Pd2Si [P31m], Sc substituting for Pd (4-fold site), 1 in 18 by DFT-PBEsol → electronic DOS in a window of about ±0.4 eV centered on the Fermi energy 0.253 states/eV per atom
ScPd3Au3(0001) slab [R-3], 9.3 Å thick by v2-sregTM → calculated band gap Eg 0.00 eV
In2ZrF6 [P-3m1], Tl substituting for In, 16.7% Tl by r2SCAN+rVV10 → unit-cell parameter a 6.086 Å, lattice constant c 4.829 Å, doped-site bond distance d_avg, averaged over the 3 nearest neighbours 2.791 Å, atomic volume change ΔΩ/Ω0 -1.805 %
ordered GaSe0.75S0.25 [Pmn21], neutral selenium-on-sulfur antisite, 32-atom supercell, referenced to the pure elements by MACE-MPA-0+D3(BJ) (machine-learned potential) → defect formation enthalpy ΔHf 0.21 eV
PtPd3In4 [R-3m], neutral Pd-on-In antisite (next to 7 Pd and 1 Pt), 32-atom cell by DFT-PBEsol → electronic DOS in a window of about ±0.4 eV centered on the Fermi energy 0.366 states/eV per atom
Cu2ZnSnS4 [I-42m] by r2SCAN0+SOC → calculated largest energy gap near the Fermi level 2.052 eV, calculated energy of the lowest unoccupied state relative to the highest occupied state 2.052 eV
epsilon-titanium monoxide, nickel replacing titanium (6-fold site), substitution level 1/18 by hybrid DFT (HSE06) → ΔE_sub 3.49 eV
CoCu2(11-20) slab [P-6m2], 4.9 Å thick by DFT (r2SCAN) → avg. NN distance rNN 2.385 Å, z_max − z_min of the slab's atomic positions 3.626 Å, min. internuclear distance 2.329 Å
BaFeTeO6 [P312], (11-20) surface, 7.6 Å film by HLE16 → highest spin magnetic moment among all atomic sites 3.960 Bohr magnetons
chalcopyrite magnesium silicon arsenide [I-42d], hafnium replacing magnesium, substitution level 1/10 by PBEsol+SOC → total magnetization of the cell 1.906 Bohr magnetons, highest spin magnetic moment among all atomic sites 0.674 Bohr magnetons, largest single-atom μ_orb (magnitude) 0.082 Bohr magnetons
RhAl3(11-20) slab [P63/mmc], 4.3 Å thick by r2SCAN+D3(BJ) (remark: doubtful) → electronic DOS in a window of about ±0.2 eV centered on the Fermi energy 0.326 states/eV per atom
Sr4S3 [R-3m] by DFT-PBEsol → atomic volume 30.4 Å³ per atom
ScAuZnAl, film, in (110) orientation,, roughly 9 Å in thickness, outermost Zn sites occupied by Cd by rMS-RPBEl → electron work function 4.00 eV
CaPdAuAg(100) slab [I-4m2], 8.3 Å thick by DFT-PBEsol → electron work function 3.41 eV
Ir6Al2B(111) slab [Fm-3m], 18.1 Å thick by r2SCAN+rVV10 → electron work function 5.46 eV
LaC8(10-11) slab [P6/mmm], 9.5 Å thick by TM → electronic DOS in a window of about ±0.2 eV centered on the Fermi energy 0.267 states/eV per atom
TiIrCuAl [F-43m], cobalt replacing iridium, substitution level 1/8 by AM05 (remark: doubtful: it includes the strain energy of another functional's geometry) → ΔE_sub 0.93 eV
Ti4Ni5Ag3Al4 [P-43m] by DFT-PBEsol → bulk elastic modulus 158 GPa
La8Sb4AsS3 [C2/m] by DFT-PBEsol → bulk elastic modulus 67 GPa
AlNbO4 [P2/c] by MACE-MPA-0+D3(BJ) (machine-learned potential) → ΔHf -2.94 eV/atom
La2PtGa(100) slab [P21/m], 11.4 Å thick by DFT-PBEsol → electron work function 3.26 eV
Fe5Co3B8 [Pm] by DFT-PBEsol → unit-cell parameter a 6.514 Å, unit-cell parameter b 2.988 Å, lattice constant c 6.542 Å
Co4PtNi4(110) slab [I4/mmm], 5.3 Å thick by DFT-PBEsol → electron work function 5.02 eV
LaAg3Zn2(10-10) slab [P63/mmc], 11.8 Å thick by DFT (r2SCAN) → electronic DOS in a window of about ±0.2 eV centered on the Fermi energy 0.464 states/eV per atom
Ca2In2Bi3(100) slab [C2/m], 8.1 Å thick by DFT-PBEsol → calculated band gap Eg 0.00 eV
Al4N2PAs [R3m], neutral phosphorus-on-arsenic antisite, 32-atom supercell, referenced to the pure elements by hybrid DFT (HSE06) (remark: doubtful: it includes the strain energy of another functional's geometry) → defect formation enthalpy ΔHf -0.62 eV
CaRh6Ge3Sb [P-6m2], neutral rhodium vacancy (11-fold site), 33 atoms per supercell by optB88-vdW → electronic DOS in a window of about ±0.4 eV centered on the Fermi energy 0.417 states/eV per atom
Y3TiGa12 [P4/mmm] by DFT (LDA) → electronic DOS in a window of about ±0.4 eV centered on the Fermi energy 0.424 states/eV per atom
BaCu2In(10-10) slab [P63/mmc], 7.8 Å thick by MACE-MPA-0 (machine-learned potential) → surface energy 0.71 J/m2
HgGa4As4S [R3m], (11-20) surface, 6.0 Å film by hybrid DFT (HSE06) → surface energy 0.60 J/m2
ordered In0.25Ga0.75As0.125P0.375Sb0.5 [Fmm2] by B1WC → calculated band gap Eg 0.64 eV
ordered Ta0.25Nb0.75P [P1], neutral phosphorus vacancy (site 3 of 5), 32-atom supercell, referenced to the pure elements by N12 (remark: doubtful: it includes the strain energy of another functional's geometry) → defect formation enthalpy ΔHf 4.90 eV